Relaxed structures from a DFT study of Bi on La's site in La2O3 (P-3m1)

They can include metastable forms, forms that only their symmetry keeps from distorting, and reference structures, such as a clean host or a free molecule. Many lattices were held, and may come from another functional. Learned potentials proposed many of the starting structures, and made any amorphous part.

A supercell with the defect (1 Bi, 47 La and 72 O atoms, charge -2), relaxed in r2SCAN:
120
Lattice="0 13.6321 0 11.8057 -6.816 0 0 -6.816 -12.254" pbc="T T T"
O 5.943 -10.243 -12.245
O 9.732 -10.163 -12.157
O 4.236 -7.02 -12.151
O 7.911 -6.846 -12.21
O 5.912 -3.388 -12.182
O 11.665 -0.085 -12.18
O 3.937 0.065 -12.221
O 1.984 3.297 -12.168
O 1.968 -3.035 -12.142
La 0.013 -4.503 -10.803
La 3.926 -4.52 -10.816
La 2.005 5.693 -10.804
La 9.798 -7.962 -10.717
La 5.897 -7.944 -10.704
La 7.867 -4.545 -10.729
La 1.973 -1.121 -10.704
La 5.911 -1.139 -10.727
La 9.859 -1.135 -10.742
La 0.03 2.267 -10.728
La 3.917 2.256 -10.709
La 7.874 2.288 -10.728
O 11.77 -9.075 -10.056
O 1.974 -5.659 -10.148
O 9.838 -5.674 -10.064
O 5.897 -5.641 -10.057
O 7.887 -2.273 -10.067
O 9.856 1.152 -10.096
O 0.035 4.544 -10.095
O 7.866 -9.104 -10.003
O 3.962 -2.261 -10.047
O 5.904 1.128 -10.047
O 1.969 1.159 -9.99
O 3.917 4.518 -10.038
O 9.81 -7.95 -8.264
O 0.012 -4.53 -8.341
O 3.917 -4.527 -8.334
O 7.874 -4.539 -8.276
O 11.801 -4.543 -8.277
O 5.933 -1.148 -8.277
O 9.861 -1.136 -8.301
O 7.874 2.255 -8.272
O 1.974 5.722 -8.346
O 5.88 -7.938 -8.236
O 1.952 -1.136 -8.242
O 3.938 2.265 -8.244
La 9.855 1.144 -7.658
La 1.973 7.973 -7.683
La 11.784 -9.085 -7.631
La 5.876 -5.657 -7.643
La 9.843 -5.681 -7.626
La 3.935 -2.256 -7.627
La 7.898 -2.267 -7.639
La 1.968 1.143 -7.567
La 5.898 1.126 -7.615
La 0.039 4.541 -7.649
La 3.904 4.54 -7.623
La 7.849 4.532 -7.602
O 3.966 -0.052 -6.178
O 1.932 3.487 -6.218
O 7.848 -6.818 -6.106
O 11.74 -6.828 -6.129
O 1.957 -3.387 -6.119
O 5.904 -3.437 -6.134
O 9.874 -3.422 -6.118
O 7.915 -0.029 -6.138
O 5.919 3.396 -6.125
O 9.838 3.375 -6.149
O 0.007 6.863 -6.147
O 3.894 6.883 -6.148
La 5.923 -1.162 -4.652
La 1.963 5.729 -4.654
La 9.826 -7.944 -4.618
La 7.83 -4.556 -4.641
La 3.925 -4.538 -4.625
La 11.741 -4.525 -4.589
La 1.946 -1.18 -4.599
La 9.842 -1.135 -4.627
La 3.975 2.289 -4.57
La 7.867 2.252 -4.621
La 11.788 2.253 -4.641
La 5.896 5.681 -4.63
O 1.996 1.167 -4.131
O 9.769 -5.679 -3.982
O 3.964 -2.269 -4.005
O 7.906 -2.297 -3.987
O 5.925 1.086 -4.014
O 9.826 1.13 -3.954
O 7.835 4.516 -3.986
O 11.763 4.499 -3.996
O 0.02 4.587 -4.002
O 3.907 4.585 -4.032
O 5.883 7.937 -3.962
O 1.959 7.999 -3.965
O 7.837 -4.558 -2.186
O 5.968 -1.166 -2.233
O 9.841 -1.114 -2.175
O 7.843 2.24 -2.165
O 11.777 2.266 -2.184
O 4.142 2.391 -2.237
O 9.716 5.618 -2.196
O 5.867 5.673 -2.178
O 1.982 5.755 -2.232
O 3.956 9.086 -2.182
O 11.564 -4.305 -2.132
O 2.044 -1.445 -2.146
Bi 1.237 0.724 -1.819
La 9.764 -5.739 -1.551
La 11.713 4.523 -1.558
La 4.038 -2.283 -1.489
La 7.909 -2.292 -1.514
La 5.849 1.088 -1.519
La 9.819 1.139 -1.493
La 3.873 4.526 -1.525
La 7.796 4.501 -1.513
La 0.05 4.656 -1.49
La 5.884 7.932 -1.495
La 1.973 8.004 -1.508
O 9.818 3.398 -0.014
O 7.841 6.81 -0.008
O 0.019 6.875 -0.003
